Computed values

With RPA@r2SCAN, we obtain for CoPtNi2Ge2 in P4mm (remark: doubtful: a missing or small moment may come from starting with too little spin, or none) a formation enthalpy of -0.2 eV/atom.

With PET-MAD-S 1.6+D3(BJ) (machine-learned potential), we obtain for C<sub>7</sub>H<sub>7</sub>NO<sub>3</sub>S in P-1 (P = 4 GPa) (remark: without LO-TO splitting) a highest Γ-point phonon frequency of 3260 cm⁻¹.

Calculations on Cr3GaN in Cmcm with MACE-MPA-0 (machine-learned potential) yield a B<sub>0</sub> of 127 GPa.

Calculations on C<sub>6</sub>H<sub>14</sub>N<sub>4</sub>O<sub>4</sub>Te<sub>2</sub> in P-1 (P = 2 GPa) with r2SCAN+D3(BJ) yield a softest optical mode frequency at q = 0 (negative if unstable) of 50.64 cm⁻¹.

With HISS, we obtain for FeSi2 in I4/mmm a magnetization M of 0.7 μB/atom.

Calculations on Au1 Pd2 Te6 in P-31m, No. 162 (-1.2% biaxial strain in the (0001) plane) with vdW-DF (remark: doubtful) yield a density of electronic states g(E) within roughly 0.2 eV on either side of the Fermi level of 0.525 states/eV per atom.

Calculations on zinc blende MgSe (sheared by +2.25% between the [001] and [110] axes) with HISS+SOC yield a calculated lowest direct band-gap energy E<sub>dir</sub> of 3.880 eV and an orientationally averaged effective hole mass (harmonic average) of 0.574 m_0. As measured, unstrained MgSe (zinc blende, F-43m) has a band gap of 4.05 eV (300 K).

Calculations on Lu in P63/mmc with r2SCAN+rVV10 yield a calculated band gap E<sub>g</sub> of 0.0 eV. In the lab, it shows a band gap of 0 eV (a metal, no gap).